Simulation summary

PBEsol+SOC + Landauer transport run on boron-containing Σ = 13 (431)[-111] symmetrical tilt boundary in body-centred cubic W, solute in interstitial positions, 3.91 per nm² of boundary area (remark: the same calculation in r2SCAN missed its lab check on pure metals' clean boundaries; the solute changed the boundary's structure; the functionals differ widely on the added resistance; may not be converged) finished: solute-induced increase in specific grain boundary resistance = -0.070 fΩ m², specific resistance = 1.47 fΩ m², mean electron reflectance = 53.1 %, conductance per area from the Landauer formula = 0.3605 ×10¹⁵ S/m²
r2SCAN + Landauer transport run on W at the Σ11 [1-10] symmetric tilt grain boundary with (332) boundary plane in fcc Cu, replacing Cu, 0.83 solute atoms per nm² (remark: this method missed its lab check on pure metals' clean boundaries; may not be converged) finished: solute-induced increase in specific grain boundary resistance = 0.218 fΩ m², specific resistance = 0.401 fΩ m², mean electron reflectance = 31.0 %, conductance per area from the Landauer formula = 0.7735 ×10¹⁵ S/m²
PBEsol + Landauer transport run on Sn in fcc Ir (at the Σ3 (111)[1-10] coherent twin STGB), replacing Ir, 5.21 solute atoms per nm² (remark: the same calculation in r2SCAN missed its lab check on pure metals' clean boundaries; may not be converged) finished: solute-induced increase in specific grain boundary resistance = 0.43 fΩ m², specific resistance = 0.526 fΩ m², mean electron reflectance = 50.2 %, conductance per area from the Landauer formula = 0.9542 ×10¹⁵ S/m²
PBEsol + Landauer transport run on Mg substituting for Cu at the Σ5 (310)[001] symmetric tilt grain boundary in θ-CuAl2, 1.1 at/nm² of solute (remark: the same calculation in r2SCAN missed its lab check on pure metals' clean boundaries; may include another fault beside the boundary; may not be converged) finished: solute-induced increase in specific grain boundary resistance = 0.078 fΩ m², specific resistance = 0.525 fΩ m², mean electron reflectance = 33.4 %, conductance per area from the Landauer formula = 0.6367 ×10¹⁵ S/m²